We ran mBEEF on Ba2BeN2 (I4/mmm) (-0.75% uniaxial strain along [100]) and found that its E_strain is 0.405 meV atom⁻¹ and its σ (uniaxial, tension positive) is -0.621 GPa.
We ran DFT (PBEsol) on LiHfIrGe (F-43m) (+1.5% shear strain between [001] and [110]) and found that its E_strain is 1.138 meV atom⁻¹ and its τ_shear is 1.639 GPa.
We ran DFT-LDA on CeFeGe₃ (I4mm) (uniaxially strained by +2% along [001]) and found that its E_strain is 2.626 meV atom⁻¹ and its σ (uniaxial, tension positive) is 2.945 GPa.
When Zn₂SiO₄ (I-42m) (uniaxially strained by +1% along [001]) is calculated with r2SCAN meta-GGA, the E_strain is 0.156 meV atom⁻¹ and the σ (uniaxial, tension positive) is 0.468 GPa.
When SrSnO₃ (Imma) (sheared by +2.25% between the [010] and [100] axes) is calculated with r2SCAN meta-GGA, the E_strain is 1.172 meV atom⁻¹ and the τ_shear is 1.313 GPa.
When Na2MgZrSe4 (P2/m) (-0.5% biaxial strain in the (010) plane) is calculated with r2SCAN meta-GGA, the E_strain is 0.339 meV atom⁻¹ and the average of the two in-plane principal stresses (tension taken as positive) is -0.474 GPa.
When zinc-blende BP (F-43m) (-2% uniaxial strain along [110]) is calculated with r2SCAN meta-GGA, the E_strain is 6.069 meV atom⁻¹ and the σ (uniaxial, tension positive) is -8.468 GPa.
When HfZrIn (P4/nmm) (-3.6% biaxial strain in the (110) plane) is calculated with PET-OMat-S (machine-learned potential), the E_strain is 44.28 meV atom⁻¹ and the average of the two in-plane principal stresses (tension taken as positive) is -9.073 GPa.
When Pb2GeSn (P3m1) (-1.6% biaxial strain in the (0001) plane) is calculated with HSE03 (remark: doubtful), the E_strain is 4.683 meV atom⁻¹.
When ordered Sc₀.₂₅In₀.₂₅Al₀.₅N (C2/m) ((100)-plane biaxial strain: +1.6%) is calculated with PET-OMat-S (machine-learned potential), the E_strain is 7.573 meV atom⁻¹ and the average of the two in-plane principal stresses (tension taken as positive) is 7.152 GPa.
We ran r2SCAN meta-GGA on SrZnO₂ (R-3m) ((0001)-plane biaxial strain: +1.2%) and found that its E_strain is 1.048 meV atom⁻¹ and its average of the two in-plane principal stresses (tension taken as positive) is 1.054 GPa.
When ordered Sc₀.₂₅Al₀.₇₅N (R3m) (+1.5% (0001) biaxial strain, out-of-plane dimension fixed) is calculated with r2SCAN meta-GGA, the E_strain is 7.163 meV atom⁻¹ and the average of the two in-plane principal stresses (tension taken as positive) is 6.510 GPa.
When GeBiTe₂Se (C2) ((001)-plane biaxial strain: +1%) is calculated with r²SCAN+D3(BJ), the E_strain is 1.473 meV atom⁻¹ and the average of the two in-plane principal stresses (tension taken as positive) is 0.726 GPa.
When Ga4Se3S (P63mc) (+1.2% biaxial strain in the (0001) plane) is calculated with rVV10, the E_strain is 2.282 meV atom⁻¹ and the average of the two in-plane principal stresses (tension taken as positive) is 1.195 GPa.
When PtCl₃I (C2/m) ((001)-plane biaxial strain: -2.4%) is calculated with PET-MAD-S 1.6+D3(BJ) (machine-learned potential) (remark: doubtful), the E_strain is 5.011 meV atom⁻¹ and the average of the two in-plane principal stresses (tension taken as positive) is -1.302 GPa.
We ran r2SCAN meta-GGA on zircon-type LuVO4 (I41/amd) (+2% uniaxial strain along [110]) and found that its E_strain is 1.289 meV atom⁻¹ and its σ (uniaxial, tension positive) is 1.645 GPa.
When Ba2HfS4 (I4/mmm) (-1.5% biaxial strain in the (001) plane) is calculated with DFT (PBEsol), the E_strain is 5.673 meV atom⁻¹ and the average of the two in-plane principal stresses (tension taken as positive) is -2.361 GPa.
When ScAl2N3 (I-4m2) (+2% uniaxial strain along [001], other dimensions held) is calculated with DFT (PBEsol), the E_strain is 3.480 meV atom⁻¹ and the σ (uniaxial, tension positive) is 4.878 GPa.
When D022 TaNi₃ ((001)-plane biaxial strain: -2.4%) is calculated with PET-OMat-S (machine-learned potential), the E_strain is 15.21 meV atom⁻¹ and the average of the two in-plane principal stresses (tension taken as positive) is -8.780 GPa.
We ran BEEF-vdW on Ba₃PtO₄ (I4/mmm) ((001)-plane biaxial strain: -1%) and found that its E_strain is 3.518 meV atom⁻¹ and its average of the two in-plane principal stresses (tension taken as positive) is -2.882 GPa.
When Ga4NP2As (I-42m) (+1.8% shear strain between [110] and [001]) is calculated with PET-OMAD-S+D3(BJ) (machine-learned potential), the E_strain is 1.301 meV atom⁻¹ and the τ_shear is 1.298 GPa.
We ran r²SCAN+D3(BJ)-ATM on GaAl₃BAs₅ (R3m) ((0001)-plane biaxial strain: -0.75%) and found that its E_strain is 1.338 meV atom⁻¹ and its average of the two in-plane principal stresses (tension taken as positive) is -1.387 GPa.
When double perovskite NaLa₂TaO₆ ((010)-plane biaxial strain: -0.8%) is calculated with DFT (PBEsol), the E_strain is 0.900 meV atom⁻¹ and the average of the two in-plane principal stresses (tension taken as positive) is -1.329 GPa.
When ordered Ge₀.₅Si₀.₅C (R3m) (uniaxially strained by +1% along [0001]) is calculated with r2SCAN meta-GGA, the E_strain is 1.634 meV atom⁻¹ and the σ (uniaxial, tension positive) is 4.573 GPa.
We ran r2SCAN meta-GGA on K2InBiCl6 (R3) (+2.25% shear strain between [11-20] and [0001]) and found that its E_strain is 0.364 meV atom⁻¹ and its τ_shear is 0.152 GPa.
When ordered Mg₀.₅Zn₀.₅Te (Pmc2₁) ((100)-plane biaxial strain: -2.4%) is calculated with CHGNet 0.3.0 (machine-learned potential), the E_strain is 4.319 meV atom⁻¹ and the average of the two in-plane principal stresses (tension taken as positive) is -0.814 GPa.
When ramsdellite-type TiO₂ (+2.4% (100) biaxial strain, out-of-plane dimension fixed) is calculated with DFT (PBEsol), the E_strain is 10.35 meV atom⁻¹ and the average of the two in-plane principal stresses (tension taken as positive) is 5.803 GPa.
When ZrSn₂S₂Se₄ (P3m1) (uniaxially strained by +2.4% along [0001]) is calculated with MACE-MPA-0+D3(BJ) (machine-learned potential), the E_strain is 1.303 meV atom⁻¹ and the σ (uniaxial, tension positive) is 0.701 GPa.
We ran DFT (PBEsol) on ScGaAlN3 (P3m1) (+1% uniaxial strain along [1-100]) and found that its E_strain is 1.063 meV atom⁻¹ and its σ (uniaxial, tension positive) is 3.618 GPa.
When SnPb₄SeTe₄ (C2/m) (uniaxially strained by -1% along [001]) is calculated with GFN1-xTB (tight binding), the E_strain is 0.422 meV atom⁻¹ and the σ (uniaxial, tension positive) is -0.435 GPa.
We ran r²SCAN+D3(BJ) on SnPt₂S₄Se₂ (P3m1) (uniaxially strained by +3% along [1-100]) and found that its E_strain is 8.232 meV atom⁻¹ and its σ (uniaxial, tension positive) is 4.263 GPa.
When ZnAl₂O₄ spinel (-2.25% strain along the [110] axis, no transverse cell relaxation) is calculated with PET-OMAD-S (machine-learned potential), the E_strain is 5.540 meV atom⁻¹ and the σ (uniaxial, tension positive) is -8.367 GPa.